{"compound": "Mg2AgZn2Hg", "space_group": "C2/m", "method": "BEEF-vdW", "volume [Å³ per atom]": 19.6}
{"compound": "orthorhombic Ga2Al2N3Sb", "space_group": "#35", "method": "r²SCAN", "remark": "without LO-TO splitting", "highest zone-center phonon [cm⁻¹]": 547}